Simulation summary

| Crystal | Symmetry | Case | Theory | Static dielectric constant κ | experiment |
|---|---|---|---|---|---|
| trigonal K2GeF6 | - | -1.5% uniaxial strain along [0001] | GGA-PBEsol | 7.2 | - |
| ordered Hf0.5Zr0.5O2 | P-4m2 | +1.2% uniaxial strain along [001] | GGA-PBEsol | 63.0 | Hf0.5Zr0.5O2 (alloy, Pca21): static permittivity 33.66 (at 100 kHz, 12 nm ALD ferroelectric film between TiN electrodes, annealed at 500 °C, from butterfly-shaped voltage sweep, capacitance-voltage) |